First-principles data

monoclinic hafnium dioxide, Au_Hf defect, energetically preferred configuration in each charge state | HSEsol (remark: not checked against measurements) | lowest principal value of the elastic dipole (positive if it expands the crystal) (charge -1, Fermi level at the valence band top) 2.0 eV | middle principal value of the elastic dipole (positive if it expands the crystal) (charge -1, Fermi level at the valence band top) 6.9 eV | highest principal value of the elastic dipole (positive if it expands the crystal) (charge -1, Fermi level at the valence band top) 11.7 eV
wurtzite gallium(III) nitride, Ge_Ga–F_i complex, energetically preferred configuration in each charge state | DD-r2SCAN (remark: not checked against measurements) | lowest principal value of the elastic dipole (positive if it expands the crystal) (charge 0) 8.2 eV | middle principal value of the elastic dipole (positive if it expands the crystal) (charge 0) 8.2 eV | highest principal value of the elastic dipole (positive if it expands the crystal) (charge 0) 8.7 eV
3C-silicon carbide (F-43m), B_C–v_C complex, in the energetically most favorable arrangement on its migration route | DFT-HSE06 (remark: not checked against measurements) | lowest principal value of the elastic dipole (positive if it expands the crystal) (charge +1, Fermi level at the valence band top) 3.1 eV | middle principal value of the elastic dipole (positive if it expands the crystal) (charge +1, Fermi level at the valence band top) 6.0 eV | highest principal value of the elastic dipole (positive if it expands the crystal) (charge +1, Fermi level at the valence band top) 8.0 eV
alpha-Al2O3 (R-3c), Li on Al's site, in its lowest form at each charge | HSEsol (remark: not checked against measurements) | lowest principal value of the elastic dipole (positive if it expands the crystal) (charge -2, Fermi level at the valence band top) -4.0 eV | middle principal value of the elastic dipole (positive if it expands the crystal) (charge -2, Fermi level at the valence band top) 12.6 eV | highest principal value of the elastic dipole (positive if it expands the crystal) (charge -2, Fermi level at the valence band top) 12.6 eV
wurtzite aluminum nitride (P63mc), B_Al–Li_Al complex, energetically preferred configuration in each charge state | DD-r2SCAN (remark: not checked against measurements) | lowest principal value of the elastic dipole (positive if it expands the crystal) (charge -2, Fermi level at the valence band top) -22.0 eV | middle principal value of the elastic dipole (positive if it expands the crystal) (charge -2, Fermi level at the valence band top) -1.7 eV | highest principal value of the elastic dipole (positive if it expands the crystal) (charge -2, Fermi level at the valence band top) 2.4 eV
alpha-quartz SiO2 (P3221), Os on Si's site, in its lowest form at each charge | DD-r2SCAN (remark: the supercell may bias an open shell's anisotropy; not checked against measurements) | lowest principal value of the elastic dipole (positive if it expands the crystal) (charge -1, Fermi level at the valence band top) -6.9 eV | middle principal value of the elastic dipole (positive if it expands the crystal) (charge -1, Fermi level at the valence band top) 7.7 eV | highest principal value of the elastic dipole (positive if it expands the crystal) (charge -1, Fermi level at the valence band top) 11.8 eV
beta-silicon nitride, As_Si defect, energetically preferred configuration in each charge state | DD-r2SCAN (remark: not checked against measurements) | lowest principal value of the elastic dipole (positive if it expands the crystal) (charge +1, Fermi level at the valence band top) 2.9 eV | middle principal value of the elastic dipole (positive if it expands the crystal) (charge +1, Fermi level at the valence band top) 3.9 eV | highest principal value of the elastic dipole (positive if it expands the crystal) (charge +1, Fermi level at the valence band top) 4.7 eV
β-Ga2O3 (C2/m), Zn on Ga's site next to a vacancy of Ga, in the lowest form on its migration path | DFT-r2SCAN (remark: the pair may not be bound; a rival form or path lies close; not checked against measurements) | lowest principal value of the elastic dipole (positive if it expands the crystal) (charge -4, Fermi level at the valence band top) 1.8 eV | middle principal value of the elastic dipole (positive if it expands the crystal) (charge -4, Fermi level at the valence band top) 11.2 eV | highest principal value of the elastic dipole (positive if it expands the crystal) (charge -4, Fermi level at the valence band top) 15.2 eV